{"formula": "Ti3GeO8", "sg": "C222", "xc": "PBE0", "remark": "doubtful: it includes the strain energy of another functional's geometry", "enthalpy of mixing ΔH_mix from the I41/amd end members TiO2 and GeO2 [meV per atom]": 10.21}